Calculated properties

Crystal  Space group  Functional  Computed E_gap [eV]
intermetallic MgHfMn2  P3, no. 143  DFT (r2SCAN)  0.00